First-principles data

Calculations on Cd3SeTe2 [Imm2, orthorhombic] (+1.5% (001) biaxial strain) with DFT (PBE) yield a calculated bandgap of 0.40 eV.
With DFT (PBE), we obtain for a two-dimensional crystal of antimony(III) telluride an electron affinity of 4.38 eV.
Calculations on ZrNb2CN2 [I4/mmm, tetragonal] with DFT (PBEsol) yield a N(E) within ~0.2 eV of EF of 0.399 states/eV per atom.
With SevenNet-0 (machine-learned potential), we obtain for Ru3Co2Al5 [P2/m] (+0.5% uniaxial strain along [100]) an elastic strain energy of 0.163 meV/atom and a uniaxial tensile stress (negative in compression) of 0.796 GPa.